Calculated properties

Formula; Space group; Method; Average distance from the S site to its 5 nearest neighbors [Å]
PbCdS2; Cm, No. 8; rev-vdW-DF2; 2.831